Simulation summary

## InGa₆P₇ (space group Imm2), neutral vacancy on the P sublattice (V(P)) (site 3 of 4), supercell size: 28 atoms
SCAN+rVV10 results
calculated gap between filled and empty levels: 0.000 eV

## LaTiAlGe2 (space group I-4m2)
DFT (PBEsol) results
lowest optical phonon at the zone centre (negative if imaginary): 116.4 cm⁻¹

## (100)-oriented TiIrAl₂ surface (space group I-4m2), 11.7 Å thick film
vdW-DF-cx results
work function: 4.09 eV

## NiCu4 (space group I4/m), (110) surface, 7.9 Å film
r²SCAN+rVV10 results
work function: 4.52 eV